compound  space group  theory  result
Ag₈ScZn₄  I4/mmm  r2SCAN meta-GGA  nearest neighbours (Zn–Zn) 2.56 Å; nearest neighbours (Ag–Zn) 2.66 Å; nearest neighbours (Sc–Ag) 3.20 Å
Ca4Nb2O9  P-1  r2SCAN meta-GGA  nearest neighbours (Nb–O) 1.88 Å; nearest neighbours (Ca–O) 2.26 Å
CoIr₆V  P4/mmm  r2SCAN meta-GGA  nearest neighbours (Co–Ir) 2.69 Å; nearest neighbours (Ir–Ir) 2.69 Å; nearest neighbours (V–Ir) 2.69 Å
B₁₈Ba₂Ca  P4/mmm  r2SCAN meta-GGA  nearest neighbours (B–B) 1.67 Å; nearest neighbours (Ca–B) 3.07 Å; nearest neighbours (Ba–B) 3.11 Å
FrPt₂Se₃  R3̄m  r²SCAN+rVV10  nearest neighbours (Pt–Se) 2.45 Å; nearest neighbours (Fr–Pt) 3.60 Å
Zr5Hg3  P4/mmm  r2SCAN meta-GGA  nearest neighbours (Zr–Hg) 3.07 Å
CuIr₆Ru  P4/mmm  r2SCAN meta-GGA  nearest neighbours (Ir–Ir) 2.68 Å; nearest neighbours (Ru–Ir) 2.68 Å; nearest neighbours (Ir–Cu) 2.70 Å
BaInPd₂Sn  P4/nmm  r2SCAN meta-GGA  nearest neighbours (Pd–In) 2.71 Å; nearest neighbours (Pd–Sn) 2.74 Å; nearest neighbours (Ba–Pd) 3.51 Å
Cl₅GdK₂  Pnma  r²SCAN+rVV10  nearest neighbours (Gd–Cl) 2.69 Å; nearest neighbours (K–Cl) 3.10 Å
BeO₃RbSc  P2₁/m  r2SCAN meta-GGA  nearest neighbours (Be–O) 1.57 Å; nearest neighbours (Sc–O) 2.06 Å; nearest neighbours (Rb–O) 2.86 Å
La8P3SeS4  R-3m  r²SCAN+rVV10  nearest neighbours (La–S) 2.93 Å; nearest neighbours (La–P) 2.96 Å; nearest neighbours (La–Se) 3.03 Å
NbNi3Ga2  P4/mmm  r2SCAN meta-GGA  nearest neighbours (Ni–Ga) 2.44 Å; nearest neighbours (Nb–Ni) 2.72 Å
BaCaF₇Mo  P2₁/c  r²SCAN+U  nearest neighbours (Mo–F) 2.05 Å; nearest neighbours (Ca–F) 2.21 Å; nearest neighbours (Ba–F) 2.59 Å
Al₃Pd₄Ti  R3̄m  r2SCAN meta-GGA  nearest neighbours (Pd–Al) 2.63 Å; nearest neighbours (Ti–Pd) 2.66 Å
Ag₂BaP₂  I4/mmm  r2SCAN meta-GGA  nearest neighbours (P–P) 2.29 Å; nearest neighbours (Ag–P) 2.69 Å; nearest neighbours (Ba–P) 3.40 Å
CaMgGe  Pnma  r2SCAN meta-GGA  nearest neighbours (Mg–Ge) 2.75 Å; nearest neighbours (Ca–Ge) 3.09 Å
AgCl₅Cs₂Ge  Cmc2₁  r²SCAN+rVV10  nearest neighbours (Ge–Cl) 2.36 Å; nearest neighbours (Ag–Cl) 2.49 Å; nearest neighbours (Cs–Cl) 3.31 Å
Ca₃Sb₄Zn₂  C2/m  r²SCAN+rVV10  nearest neighbours (Zn–Sb) 2.72 Å; nearest neighbours (Ca–Sb) 3.10 Å
EuF₆Fr₂Rb  Fm3̄m  r2SCAN meta-GGA  nearest neighbours (Eu–F) 2.22 Å; nearest neighbours (Rb–F) 2.68 Å; nearest neighbours (Fr–F) 3.47 Å
Br₄CeNa  C2/m  r²SCAN+rVV10  nearest neighbours (Ce–Br) 2.85 Å; nearest neighbours (Na–Br) 2.96 Å
BaCo2GeP  I4mm  r2SCAN meta-GGA  nearest neighbours (Co–P) 2.17 Å; nearest neighbours (Co–Ge) 2.32 Å; nearest neighbours (Ba–P) 3.33 Å
LiO₄PtRb₃  C2/c  r2SCAN meta-GGA  nearest neighbours (Pt–O) 1.89 Å; nearest neighbours (Li–O) 1.91 Å; nearest neighbours (Rb–O) 2.75 Å
AgAu₂Pd₃  Cmmm  r2SCAN meta-GGA  nearest neighbours (Ag–Ag) 2.82 Å; nearest neighbours (Au–Au) 2.83 Å; nearest neighbours (Pd–Au) 2.83 Å; nearest neighbours (Pd–Pd) 2.83 Å
C7H7LiO4  P21/c  r²SCAN+rVV10  nearest neighbours (H–O) 0.98 Å; nearest neighbours (H–C) 1.08 Å; nearest neighbours (C–O) 1.26 Å; nearest neighbours (C–C) 1.38 Å; nearest neighbours (Li–O) 1.88 Å
PdRu₂Sc₄Sn  R3̄m  r2SCAN meta-GGA  nearest neighbours (Sc–Pd) 2.74 Å; nearest neighbours (Sc–Ru) 2.80 Å; nearest neighbours (Sc–Sn) 2.90 Å
Y3Rh9Sn3Si2  P-62m  r2SCAN meta-GGA  nearest neighbours (Rh–Si) 2.40 Å; nearest neighbours (Rh–Sn) 2.71 Å; nearest neighbours (Y–Rh) 2.88 Å
Ba₄BrI₂In  P2/m  r²SCAN+rVV10  nearest neighbours (Ba–In) 3.36 Å; nearest neighbours (Ba–Br) 3.40 Å; nearest neighbours (Ba–I) 3.58 Å
NiSbV₆  Pm3̄  r2SCAN meta-GGA  nearest neighbours (V–V) 2.26 Å; nearest neighbours (V–Ni) 2.65 Å; nearest neighbours (V–Sb) 2.71 Å
Ag₂BrCl₃Cu  R3̄m  r2SCAN meta-GGA  nearest neighbours (Cu–Cl) 2.27 Å; nearest neighbours (Cu–Br) 2.44 Å; nearest neighbours (Ag–Cl) 2.73 Å
Cs₅O₂PdSe  P4/mmm  r²SCAN+rVV10  nearest neighbours (Pd–O) 1.93 Å; nearest neighbours (Cs–O) 2.91 Å; nearest neighbours (Cs–Se) 3.85 Å
Mg3Ir  Pnma  r2SCAN meta-GGA  nearest neighbours (Mg–Ir) 2.68 Å
La2RhCuGe4  Amm2  r2SCAN meta-GGA  nearest neighbours (Cu–Ge) 2.38 Å; nearest neighbours (Rh–Ge) 2.43 Å; nearest neighbours (La–Ge) 3.20 Å